amorphous InGaZnO₄ with 6.9 OH/nm², reaction [C6H6N]* + Hf(NMe2)4 → NMe2* + [C6H6N]Hf(NMe2)3 (Hf(NMe2)4 = tetrakis(dimethylamido)hafnium) at a full inhibitor layer of aniline (bound by aniline + OH* → C6H6N* + H2O; 4.3 per nm²), less one molecule per cell,, 1.16 nm² supercell / r²SCAN+rVV10 (remark: may be too low, as electrons probably enter the slab's coarsely sampled conduction band; one patch of a glass that a learned potential made; the slab has a lower form) / Bader charge on the reacting Zn atom in the transition state 1.26 e / Bader charge on the reacting Hf atom in the transition state 2.52 e